Simulation summary

yttrium orthoniobate (space group Pmc2₁, orthorhombic)
functional: DFT (PBE)
conduction-band effective mass: 2.96 m_0